First-principles data

GFN1-xTB (tight binding) gives monoclinic ordered In0.125Ga0.75Al0.125N (space group Pm) (biaxially strained by -0.5% in the (010) plane) an atomic volume of 13.3 Å^3/atom.

DFT-PBEsol predicts that FeCo4 (space group I4/mmm) (+1% uniaxial strain along [100]) has a net spin moment of 1.77 μB per atom. Experimentally, unstrained Fe0.2Co0.8 (alloy) has a saturation moment per atom of 1.95 μB.

DFT (r2SCAN) predicts that monoclinic tantalum vanadium fluoride TaVF (space group Cm) (biaxially strained by +3% in the (001) plane) has a D(E) averaged from about 0.2 eV below to about 0.2 eV above E_F of 0.603 states/eV per atom and a ⟨v_F⟩ of 3.498 10⁵ m/s.

DFT-PBEsol gives a free-standing 2D crystal of gallium telluride a conduction-band effective mass of 0.27 mₑ.

PBE+D3(BJ) predicts that Al2SbAs (space group Pmn21) has a conduction-band effective mass of 0.35 mₑ.

DFT-PBEsol gives tetragonal ordered Cs0.5Rb0.5PbF3 (space group P4/mmm) a conduction-band effective mass of 0.44 mₑ.

DFT-PBE gives rhombohedral lanthanum iron aluminum oxide LaFeAl2O6 (space group R32) (remark: not the ground state) a ρ_calc of 5.485 g/cm3, a mean NN distance of 1.965 angstrom, an a of 5.239 angstrom, a c of 13.17 angstrom and a mean bond length between the Fe site and its 3 nearest neighbours of 2.004 angstrom.

WC gives orthorhombic CdZnGeO4 (space group Imma) an atomic volume of 11.8 Å^3/atom.

DFT (r2SCAN) gives tetragonal ordered Li3OCl0.5Br0.5 (space group P4/mmm) (biaxially strained by -1% in the (001) plane) (remark: doubtful) a hole effective mass (harmonic mean over directions) of 1.162 mₑ.

DFT (r2SCAN) predicts that orthorhombic barium titanium chromium oxide Ba5Ti4CrO15 (space group Cmmm) has a net spin moment of 0.08 μB per atom.

DFT-PBEsol predicts that Ca2GaTaO6 (space group I4/m) has a ρ_calc of 6.153 g/cm3, a mean NN distance of 2.058 angstrom, an a of 5.421 angstrom, a c of 7.838 angstrom and a mean bond length between the Ca site and its 12 nearest neighbours of 2.746 angstrom.

DFT-PBE gives tetragonal PbTiO2Te (space group P4/mmm) a second-order elastic constant C44 of 12.20 GPa and a Poisson's ratio ν_H in the Hill approximation of 0.307.

PET-OMat-S (machine-learned potential) predicts that orthorhombic HfTaSiGe (space group Pmn2_1) has a ΔE_f of -0.30 eV atom⁻¹.

PET-MAD-S 1.6 (machine-learned potential) gives monoclinic ordered Ga0.5Al0.5N (space group C2/m) a ΔE_f of -0.83 eV atom⁻¹.

PET-MAD-S 1.6+D3(BJ) (machine-learned potential) predicts that InAlN2 (space group I-42d) has an atomic volume of 12.6 Å^3/atom.

DFT-PBEsol predicts that monoclinic cadmium zinc sulfide Cd2ZnS3 (space group C2) has a shortest S nearest-neighbour distance of 2.330 angstrom and a largest S–ligand distance in the first coordination shell of 2.524 angstrom.

PBE+D3(BJ) predicts that GeSc2Se2Te2 (space group R-3m) (at 4 GPa) has an a of 3.652 angstrom, a c of 44.16 angstrom, a ρ_calc of 5.623 g/cm3, a mean NN distance of 2.646 angstrom, a shortest Te nearest-neighbour distance of 2.760 angstrom and a largest Te–ligand distance in the first coordination shell of 2.760 angstrom.

DFT-PBEsol gives trigonal YAgOS (space group P3m1) a calculated minimum vertical band gap of 0.997 eV.

DFT-PBEsol predicts that tetragonal ordered Cs0.5Li0.5PbCl3 (space group P4/mmm) (external pressure of 6 GPa) has a calculated minimum vertical band gap of 2.135 eV.

GFN1-xTB (tight binding) gives ZrTi3O8 (space group P1) (-0.5% biaxial strain in the (001) plane) (remark: doubtful: it relaxed to a cell whose proportions differ from the given one's by over 8%) an atomic volume of 11.3 Å^3/atom.

DFT-PBEsol predicts that monoclinic Nb3AsP2 (space group C2) has a ΔE_f of -0.98 eV atom⁻¹.

DFT-PBE gives trigonal W-Mo compound W2Mo (space group P-3m1) (biaxially strained by -1.5% in the (0001) plane) an atomic volume of 15.7 Å^3/atom.

GLLB-SC predicts that GaAlO3 (space group Cm) (+3% uniaxial strain along [100]) has a conduction-band effective mass of 0.37 mₑ.

PBEsol+D3 predicts that SbGa4PAs4 (space group Cm) has a ΔE_f of -0.13 eV atom⁻¹.

PET-OMat-S+D3(BJ) (machine-learned potential) predicts that tetragonal ordered Al0.2Ga0.8As (space group I-4) has an atomic volume of 22.9 Å^3/atom.

DFT (r2SCAN) predicts that trigonal ordered Mg0.5Cd0.5Se (space group P3m1) has an atomic volume of 27.5 Å^3/atom.

PET-OMat-S (machine-learned potential) gives hexagonal Ge3Sb4 (space group P6_3/m) a second-order elastic constant C44 of 12.22 GPa.

DFT-PBEsol predicts that tetragonal Cu-Co-Ni compound Cu2Co3Ni3 (space group P-4m2) has a ΔE_f of 0.11 eV atom⁻¹.

DFT (LDA) predicts that monoclinic GeSi2N4 (space group Pm) has an atomic volume of 11.0 Å^3/atom.

DFT (LDA) gives orthorhombic platinum palladium silicide PtPdSi2 (space group Pmn2_1) (biaxially strained by -1.6% in the (001) plane) an a of 3.471 angstrom, a unit cell dimension b of 5.453 angstrom, a c of 6.055 angstrom, a ρ_calc of 10.37 g/cm3, a mean NN distance of 2.406 angstrom and a shortest Pt nearest-neighbour distance of 2.411 angstrom.

DFT-PBEsol gives monoclinic ScSbSeTe2 (space group Cm) a ΔE_f of -0.72 eV atom⁻¹.

DFT (r2SCAN) gives monoclinic ordered Si0.25Ge1.75Mo (space group Pm) (biaxially strained by +0.5% in the (001) plane) a D(E) averaged from about 0.4 eV below to about 0.4 eV above E_F of 0.119 states/eV per atom, a total energy per atom referenced to zero strain of 0.866 meV per atom and a mean biaxial stress (tension positive) of 1.788 GPa.